* In4Sn3O12 (P1): r²SCAN (remark: signs depend on the cell's orientation) piezoelectric stress coefficient (e21) 0.07 C/m², piezoelectric stress coefficient (e22) 0.00 C/m², piezoelectric stress coefficient (e23) 0.07 C/m², piezoelectric stress coefficient (e24) 0.07 C/m², piezoelectric stress coefficient (e25) -0.01 C/m², piezoelectric stress coefficient (e26) 0.04 C/m²
* La4Ge3S12 (R3c): r²SCAN (remark: signs depend on the cell's orientation) piezoelectric stress coefficient (e15) -0.42 C/m², piezoelectric stress coefficient (e22) -1.10 C/m², piezoelectric stress coefficient (e31) 0.15 C/m², piezoelectric stress coefficient (e33) -0.36 C/m²
* C3H3MnNaO6 (P213): r2SCAN+U+rVV10 and HSE06 (remark: signs depend on the cell's orientation) piezoelectric stress coefficient (e14) 0.09 C/m²
* SrSn3S4 (Pm): r2SCAN+rVV10 and r2SCAN (remark: signs depend on the cell's orientation) piezoelectric stress coefficient (e31) -0.23 C/m², piezoelectric stress coefficient (e32) -0.01 C/m², piezoelectric stress coefficient (e33) -0.31 C/m², piezoelectric stress coefficient (e35) 0.25 C/m²
* GaPSeS3 (P1): r²SCAN (remark: signs depend on the cell's orientation) piezoelectric stress coefficient (e21) 0.03 C/m², piezoelectric stress coefficient (e22) 0.05 C/m², piezoelectric stress coefficient (e23) 0.02 C/m², piezoelectric stress coefficient (e24) 0.02 C/m², piezoelectric stress coefficient (e25) 0.04 C/m², piezoelectric stress coefficient (e26) 0.02 C/m²
* ordered Mg0.125Cd0.875O (P3m1): r²SCAN (remark: signs depend on the cell's orientation) piezoelectric stress coefficient (e15) -0.46 C/m², piezoelectric stress coefficient (e22) 0.08 C/m², piezoelectric stress coefficient (e31) -0.61 C/m², piezoelectric stress coefficient (e33) 1.59 C/m²
* SrMnSeO6 (P312): r2SCAN+U and HSE06 (remark: signs depend on the cell's orientation) piezoelectric stress coefficient (e14) 0.01 C/m², piezoelectric stress coefficient (e22) -0.18 C/m²
* ordered chalcopyrite ZnSnP2: r²SCAN (remark: signs depend on the cell's orientation) piezoelectric stress coefficient (e14) -0.03 C/m², piezoelectric stress coefficient (e36) -0.01 C/m²
* VIrGe (F-43m): r²SCAN (remark: signs depend on the cell's orientation) piezoelectric stress coefficient (e14) -0.83 C/m²
* SrAl4O7 (Pmn2_1): r²SCAN (remark: signs depend on the cell's orientation) piezoelectric stress coefficient (e15) 0.24 C/m², piezoelectric stress coefficient (e24) 0.72 C/m², piezoelectric stress coefficient (e31) 0.04 C/m², piezoelectric stress coefficient (e32) -0.04 C/m², piezoelectric stress coefficient (e33) 1.83 C/m²
* SrPdTeO6 (P312): r²SCAN (remark: signs depend on the cell's orientation) piezoelectric stress coefficient (e14) -0.02 C/m², piezoelectric stress coefficient (e22) -0.30 C/m²
* CaBr2·6H2O (P321): r2SCAN+rVV10 and r2SCAN (remark: signs depend on the cell's orientation) piezoelectric stress coefficient (e11) -0.01 C/m², piezoelectric stress coefficient (e14) 0.04 C/m²
* YScO2(O2) (Cm): r²SCAN (remark: signs depend on the cell's orientation) piezoelectric stress coefficient (e11) 0.54 C/m², piezoelectric stress coefficient (e12) -0.39 C/m², piezoelectric stress coefficient (e13) 0.10 C/m², piezoelectric stress coefficient (e15) 0.20 C/m², piezoelectric stress coefficient (e24) -0.12 C/m², piezoelectric stress coefficient (e26) -0.33 C/m²
* Sr6AlMo3O14 (C2): r2SCAN+U and HSE06 (remark: signs depend on the cell's orientation) piezoelectric stress coefficient (e34) -0.02 C/m², piezoelectric stress coefficient (e36) 0.17 C/m²
* Ga4GeS7 (Pc): r²SCAN (remark: signs depend on the cell's orientation) piezoelectric stress coefficient (e31) 0.19 C/m², piezoelectric stress coefficient (e32) 0.12 C/m², piezoelectric stress coefficient (e33) 0.17 C/m², piezoelectric stress coefficient (e35) 0.07 C/m²
* BiSbTe3 (R3m): r2SCAN+rVV10 and r2SCAN (remark: signs depend on the cell's orientation) piezoelectric stress coefficient (e15) 0.30 C/m², piezoelectric stress coefficient (e22) 0.37 C/m², piezoelectric stress coefficient (e31) 0.02 C/m², piezoelectric stress coefficient (e33) 0.15 C/m²
* Ag2CdSiS4 (Pmn2_1): r²SCAN (remark: signs depend on the cell's orientation) piezoelectric stress coefficient (e15) -0.19 C/m², piezoelectric stress coefficient (e24) -0.23 C/m², piezoelectric stress coefficient (e31) -0.17 C/m², piezoelectric stress coefficient (e32) -0.25 C/m², piezoelectric stress coefficient (e33) 0.47 C/m²
* Al5P3S3 (Pmm2): r²SCAN (remark: signs depend on the cell's orientation) piezoelectric stress coefficient (e15) -0.09 C/m², piezoelectric stress coefficient (e24) -0.24 C/m², piezoelectric stress coefficient (e31) 0.02 C/m², piezoelectric stress coefficient (e32) -0.08 C/m², piezoelectric stress coefficient (e33) 0.02 C/m²
* ZnInGaTeS3 (P1): r2SCAN+rVV10 and r2SCAN (remark: signs depend on the cell's orientation) piezoelectric stress coefficient (e31) 0.03 C/m², piezoelectric stress coefficient (e32) -0.09 C/m², piezoelectric stress coefficient (e33) -0.01 C/m², piezoelectric stress coefficient (e34) 0.05 C/m², piezoelectric stress coefficient (e35) 0.07 C/m², piezoelectric stress coefficient (e36) -0.23 C/m²
* CoMn2SiO4 (Cm): r2SCAN+U and HSE06 (remark: signs depend on the cell's orientation) piezoelectric stress coefficient (e11) 0.17 C/m², piezoelectric stress coefficient (e12) -0.28 C/m², piezoelectric stress coefficient (e13) 0.25 C/m², piezoelectric stress coefficient (e15) 0.39 C/m², piezoelectric stress coefficient (e24) 0.10 C/m², piezoelectric stress coefficient (e26) 0.01 C/m²
* TaPtGa (F-43m): r²SCAN (remark: signs depend on the cell's orientation) piezoelectric stress coefficient (e14) 0.26 C/m²
* BaB4O7 (Pmn2_1): r²SCAN (remark: signs depend on the cell's orientation) piezoelectric stress coefficient (e15) -0.19 C/m², piezoelectric stress coefficient (e24) -0.09 C/m², piezoelectric stress coefficient (e31) -0.43 C/m², piezoelectric stress coefficient (e32) -0.72 C/m², piezoelectric stress coefficient (e33) 0.41 C/m²
* ordered ZnSe0.2S0.8 (I-4m2): r²SCAN (remark: signs depend on the cell's orientation) piezoelectric stress coefficient (e15) -0.10 C/m², piezoelectric stress coefficient (e31) -0.10 C/m²
* BeCN2 (I-42d): r²SCAN (remark: signs depend on the cell's orientation) piezoelectric stress coefficient (e14) -0.18 C/m², piezoelectric stress coefficient (e36) 0.12 C/m²
* SrCaZnN2 (I4mm): r²SCAN (remark: signs depend on the cell's orientation) piezoelectric stress coefficient (e15) 0.08 C/m², piezoelectric stress coefficient (e31) 0.36 C/m², piezoelectric stress coefficient (e33) -0.60 C/m²
* SrWON2 (Pca2_1): r²SCAN (remark: signs depend on the cell's orientation) piezoelectric stress coefficient (e15) -1.19 C/m², piezoelectric stress coefficient (e24) -0.70 C/m², piezoelectric stress coefficient (e31) -0.95 C/m², piezoelectric stress coefficient (e32) -1.26 C/m², piezoelectric stress coefficient (e33) -4.11 C/m²
* SrPdWO6 (P312): r²SCAN (remark: signs depend on the cell's orientation) piezoelectric stress coefficient (e14) -0.18 C/m², piezoelectric stress coefficient (e22) -0.23 C/m²
* Zn2MnF6 (R3): r2SCAN+U and HSE06 (remark: signs depend on the cell's orientation) piezoelectric stress coefficient (e11) 0.04 C/m², piezoelectric stress coefficient (e14) 0.16 C/m², piezoelectric stress coefficient (e15) -0.06 C/m², piezoelectric stress coefficient (e22) -0.10 C/m², piezoelectric stress coefficient (e31) 0.11 C/m², piezoelectric stress coefficient (e33) 0.22 C/m²
* Ba5Ir2O9 (P321): r²SCAN (remark: signs depend on the cell's orientation) piezoelectric stress coefficient (e11) -0.04 C/m², piezoelectric stress coefficient (e14) 0.01 C/m²
* Sr3Co2O5Cl2 (Imm2): r2SCAN+U and HSE06 (remark: signs depend on the cell's orientation) piezoelectric stress coefficient (e15) 0.29 C/m², piezoelectric stress coefficient (e24) -0.28 C/m², piezoelectric stress coefficient (e31) 0.64 C/m², piezoelectric stress coefficient (e32) -0.09 C/m², piezoelectric stress coefficient (e33) 1.06 C/m²
* BaAu2GeSe2S2 (C2): r2SCAN+rVV10 and r2SCAN (remark: signs depend on the cell's orientation) piezoelectric stress coefficient (e14) 0.12 C/m², piezoelectric stress coefficient (e16) 0.07 C/m², piezoelectric stress coefficient (e21) -0.12 C/m², piezoelectric stress coefficient (e22) -0.08 C/m², piezoelectric stress coefficient (e23) 0.10 C/m², piezoelectric stress coefficient (e25) 0.11 C/m²
* Cu2CdSiSe3S (Cm): r²SCAN (remark: signs depend on the cell's orientation) piezoelectric stress coefficient (e11) 0.01 C/m², piezoelectric stress coefficient (e12) 0.03 C/m², piezoelectric stress coefficient (e13) 0.02 C/m², piezoelectric stress coefficient (e15) -0.20 C/m², piezoelectric stress coefficient (e24) 0.23 C/m², piezoelectric stress coefficient (e26) 0.02 C/m²